Computed values

We ran r²SCAN on r²SCAN+rVV10 geometries on a surface Si atom (bonded to 2 Si and 4 Ti, and to Ru of the adsorbate; level with the adsorbate-free surface's top heavy atom) beside intact adsorbed RuCp2 on bare C54-TiSi2(001) (coverage 0.64 per nm²) (remark: the thin slab distorts; the surface is metastable, as it has a lower form; partly dissociated, with a bond stretched by over 18%; a bond of the surface opens) and found that its initial-state Bader charge of Si (no core hole) is -0.13 e and its Bader charge of Si with the core hole (hole charge included) is -0.90 e.
When Si on Hf's site next to Ti on Hf's site in monoclinic HfO2 [P21/c] (charge 0, atom: Si with 4 O at 1.65 to 1.72 Å, part of the defect) is calculated with r²SCAN, the ground-state partial charge on silicon from Bader analysis is 3.16 e.